{"compound": "CsYS4", "space_group": "P4/nbm", "method": "r2SCAN+SOC", "valence-band spin splitting [meV]": 0.00, "spin-splitting parameter α of the valence band [eV Å]": 0.00, "conduction-band spin splitting [meV]": 0.00, "coefficient α of the linear-in-k spin splitting in the conduction band [eV Å]": 0.00}
{"compound": "YPtSi", "space_group": "I4_1md", "method": "r2SCAN", "D(E_F) [per eV per atom]": 0.52}
{"compound": "Ti4MoPd3", "space_group": "P4/mmm", "method": "r2SCAN", "d ln μ/d ln V of the magnetic moment μ": 2.67, "B [GPa]": 162}
{"compound": "SrMgZnAl2", "space_group": "Imm2", "method": "r2SCAN", "E_form [eV atom⁻¹]": -0.24}
{"compound": "Cu4Al", "space_group": "P2_13", "method": "r2SCAN", "incompressibility [GPa]": 145}
{"compound": "Y6Ir2Te3Se", "space_group": "C2/m", "method": "r2SCAN+rVV10", "ρλ along the worst axis [×10⁻¹⁶ Ω m²]": 83.7}
{"compound": "PtCuGa4", "space_group": "P4/mmm", "method": "r2SCAN", "magnitude of e²qQ/h at the Ga site [MHz]": 6.99, "max. NQR freq. (Ga) [MHz]": 3.55}
{"compound": "Ca3PbF2", "space_group": "Cmcm", "method": "r2SCAN", "computed change in the smallest direct energy gap per unit volumetric strain [eV]": -3.75, "B [GPa]": 43.0}
{"compound": "Fe3Ni3Pt2", "space_group": "Pmmm", "method": "r2SCAN", "d ln μ/d ln V of the magnetic moment μ": 0.47, "B [GPa]": 209}
{"compound": "RbGaPaBr6", "space_group": "P-31c", "method": "r2SCAN+rVV10", "magnitude of e²qQ/h at the Ga site [MHz]": 1.57, "max. NQR freq. (Ga) [MHz]": 0.787, "main component V_zz of the EFG tensor at Br [×10²¹ V/m²]": -6.92, "EFG asymmetry parameter η at the Br site": 0.75, "magnitude of e²qQ/h at the Br site [MHz]": 51.6, "max. NQR freq. (Br) [MHz]": 28.1}
{"compound": "Ca2BiNbO6", "space_group": "Cmc21", "method": "r2SCAN shifted to the HSE06 gap+SOC", "optical absorption edge at 1 μm⁻¹ (direct transitions only) [eV]": 4.53, "computed blueshift of the absorption onset from the bandgap [eV]": 0.60, "optical absorption edge at 10 μm⁻¹ (direct transitions only) [eV]": 4.90, "direct contribution to the absorption coefficient at 589 nm [per μm]": 0.00, "ideal solar cell efficiency for a 0.5 μm thick absorber with direct absorption only [%]": 0.0}
{"compound": "Na2Li3IrO6", "space_group": "C2/m", "method": "HSE06", "computed bandgap energy [eV]": 0.55}
{"compound": "Li3InN2", "space_group": "Ia-3", "method": "r2SCAN", "atomic volume [Å3/atom]": 10.7}
{"compound": "Rb2Ca(SeO3)2", "space_group": "R-3m", "method": "r2SCAN+rVV10", "DOS effective mass m_d* of the conduction band [m0]": 3.4, "electron effective density of states (Nc) at 300 K [per cm³]": 1.6e+20, "energy distance from the lowest conduction band to the next [eV]": 0.53, "effective mass of holes [m0]": 1.6, "effective hole mass for density of states calculations [m0]": 1.8, "300 K effective density of valence-band states N_V [per cm³]": 5.9e+19}
{"compound": "SrLaRh5As2", "space_group": "P4/mmm", "method": "r2SCAN", "remark": "metallic, and in good metals electrons carry most of the heat", "ratio of bulk modulus to shear modulus": 1.79, "speed of sound (longitudinal) [km s⁻¹]": 4.34, "transverse wave speed c_T [km s⁻¹]": 2.45, "average speed of sound [km s⁻¹]": 2.73, "Debye temperature θ_D [K]": 307, "minimum lattice thermal conductivity [W/mK]": 0.74}
{"compound": "Sr3B2N4", "space_group": "Immm", "method": "r2SCAN", "main component V_zz of the EFG tensor at B [×10²¹ V/m²]": -3.44, "EFG asymmetry parameter η at the B site": 0.02, "magnitude of e²qQ/h at the B site [MHz]": 3.38, "max. NQR freq. (B) [MHz]": 1.69, "main component V_zz of the EFG tensor at N [×10²¹ V/m²]": -1.87, "EFG asymmetry parameter η at the N site": 0.26}
{"compound": "Co5B16", "space_group": "Pmma", "method": "r2SCAN", "atomic volume [Å3/atom]": 7.2}
{"compound": "NpOBr2", "space_group": "Cm", "method": "r2SCAN+rVV10", "computed direct band gap [eV]": 1.05, "computed band gap including spin-orbit coupling [eV]": 0.87}
{"compound": "NdTbCu2O2Se2", "space_group": "P4mm", "method": "r2SCAN", "electron effective mass m* [m0]": 0.30}
{"compound": "Na3PuV2Se6", "space_group": "C2/m", "method": "r2SCAN", "mean Bader effective charge Q_B of Na [e]": 0.85, "mean Bader effective charge Q_B of Pu [e]": 1.75, "mean Bader effective charge Q_B of V [e]": 1.36, "mean Bader effective charge Q_B of Se [e]": -1.17}
{"compound": "Ra2EuB6O12", "space_group": "R-3", "method": "r2SCAN", "net magnetic moment μ [μB per atom]": 0.33}
{"compound": "C22H22Cl2S2", "space_group": "P-1", "method": "r2SCAN+rVV10", "elastic stiffness C24 [GPa]": 1.3, "elastic stiffness C25 [GPa]": 1.9, "elastic stiffness C26 [GPa]": -3.1, "elastic stiffness C34 [GPa]": 2.3, "elastic stiffness C35 [GPa]": 2.2, "elastic stiffness C36 [GPa]": -2.5}
{"compound": "CaAu7Zn5", "space_group": "Imm2", "method": "r2SCAN", "modulus of rigidity [GPa]": 18.7, "Young's modulus E [GPa]": 53.2, "ν": 0.42, "crystal density [g/cc]": 13.1, "B [GPa]": 111, "A^U": 3.8}
{"compound": "PaHBr2", "space_group": "P6_3/mmc", "method": "r2SCAN+rVV10", "density of states at the Fermi energy including spin-orbit interaction [per eV per atom]": 0.05}